DFT results

According to r2SCAN + SOC, holes in GeIrTe (P21/c) (remark: The undoped crystal's own electrons and holes change the coefficient by 10 μV/K or more up to 10¹⁸ per cm³ at 900 K, and the second set's often at heavier doping and lower temperature too. Those values hang on the gap, and on giving electrons and holes the same relaxation time. r2SCAN usually makes a gap too narrow. HSE06 gives these bands a gap of 1.32 eV) has a peak thermoelectric power factor per relaxation time at room temperature of 17 ×10¹⁰ W/(m K² s), a peak thermoelectric power factor per relaxation time at 600 K of 48 ×10¹⁰ W/(m K² s) and a peak thermoelectric power factor per relaxation time at 900 K of 72 ×10¹⁰ W/(m K² s).
At the HSE06 + SOC level, hole carriers in BaCa6O(PO4)4 (No. 166) (remark: The holes are so heavy that they may hop rather than move in bands, which the calculation assumes) shows a peak thermoelectric power factor per relaxation time at room temperature of 8.1 ×10¹⁰ W/(m K² s), a peak thermoelectric power factor per relaxation time at 600 K of 7.2 ×10¹⁰ W/(m K² s) and a peak thermoelectric power factor per relaxation time at 900 K of 5.8 ×10¹⁰ W/(m K² s).
At the r2SCAN + SOC level, free carriers (electrons) in okayamalite (Ca2SiB2O7) shows a peak thermoelectric power factor per relaxation time at room temperature of 3.2 ×10¹⁰ W/(m K² s), a peak thermoelectric power factor per relaxation time at 600 K of 8.6 ×10¹⁰ W/(m K² s) and a peak thermoelectric power factor per relaxation time at 900 K of 15 ×10¹⁰ W/(m K² s).
According to HSE06 + SOC, hole carriers in monoclinic YO(OH) has a peak thermoelectric power factor per relaxation time at room temperature of 9.0 ×10¹⁰ W/(m K² s), a peak thermoelectric power factor per relaxation time at 600 K of 20 ×10¹⁰ W/(m K² s) and a peak thermoelectric power factor per relaxation time at 900 K of 37 ×10¹⁰ W/(m K² s).
According to HSE06 + SOC, hole carriers in langasite-type Ba3Ga2Ge4O14 (remark: The holes are so heavy that they may hop rather than move in bands, which the calculation assumes) has a peak thermoelectric power factor per relaxation time at room temperature of 9.0 ×10¹⁰ W/(m K² s), a peak thermoelectric power factor per relaxation time at 600 K of 14 ×10¹⁰ W/(m K² s) and a peak thermoelectric power factor per relaxation time at 900 K of 15 ×10¹⁰ W/(m K² s).
According to HSE06 + SOC, holes in VO(PO4) (P4/n) (remark: The holes are so heavy that they may hop rather than move in bands, which the calculation assumes) has a peak thermoelectric power factor per relaxation time at room temperature of 23 ×10¹⁰ W/(m K² s), a peak thermoelectric power factor per relaxation time at 600 K of 28 ×10¹⁰ W/(m K² s) and a peak thermoelectric power factor per relaxation time at 900 K of 30 ×10¹⁰ W/(m K² s).
At the HSE06 + SOC level, free carriers (electrons) in Ga2Se3 (No. 109) shows a peak thermoelectric power factor per relaxation time at room temperature of 12 ×10¹⁰ W/(m K² s), a peak thermoelectric power factor per relaxation time at 600 K of 33 ×10¹⁰ W/(m K² s) and a peak thermoelectric power factor per relaxation time at 900 K of 52 ×10¹⁰ W/(m K² s).
At the HSE06 + SOC level, holes in Sr4PtTi3O12 (P4/m) shows a peak thermoelectric power factor per relaxation time at room temperature of 7.6 ×10¹⁰ W/(m K² s), a peak thermoelectric power factor per relaxation time at 600 K of 12 ×10¹⁰ W/(m K² s) and a peak thermoelectric power factor per relaxation time at 900 K of 13 ×10¹⁰ W/(m K² s).
According to HSE06 + SOC, free carriers (electrons) in NaCl·2H2O (No. 14) has a peak thermoelectric power factor per relaxation time at room temperature of 2.9 ×10¹⁰ W/(m K² s), a peak thermoelectric power factor per relaxation time at 600 K of 8.0 ×10¹⁰ W/(m K² s) and a peak thermoelectric power factor per relaxation time at 900 K of 15 ×10¹⁰ W/(m K² s).
At the HSE06 + SOC level, hole carriers in ScPS4 (No. 2) shows a peak thermoelectric power factor per relaxation time at room temperature of 9.3 ×10¹⁰ W/(m K² s), a peak thermoelectric power factor per relaxation time at 600 K of 20 ×10¹⁰ W/(m K² s) and a peak thermoelectric power factor per relaxation time at 900 K of 27 ×10¹⁰ W/(m K² s).
At the HSE06 + SOC level, hole carriers in La6Al2GeS14 (No. 143) shows a peak thermoelectric power factor per relaxation time at room temperature of 4.8 ×10¹⁰ W/(m K² s), a peak thermoelectric power factor per relaxation time at 600 K of 12 ×10¹⁰ W/(m K² s) and a peak thermoelectric power factor per relaxation time at 900 K of 16 ×10¹⁰ W/(m K² s).
At the HSE06 + SOC level, holes in Mg2SnGeP4 (I-4) shows a maximum PF/τ at room temperature with a Seebeck coefficient of at least 100 μV/K in magnitude of 14 ×10¹⁰ W/(m K² s).